Within DFT-r2SCAN, BaMg2O3 in Immm is found to have an atomic volume of 13.2 Å^3/atom.

Within DFT-HSE06, GeVO4 in Cmmm is found to have a theoretical lowest direct bandgap of 2.98 eV.